DFT results

Compound; Functional; Work of separation [J/m²]; W_ad (capped at 2γ_metal) [J/m²]; Young–Dupré contact angle [°]; Interfacial distance [Å]
Os(0001) on B-ended Ta2B(001) (CuAl2 structure); r2SCAN+rVV10; 5.68; 5.68; 56; 1.51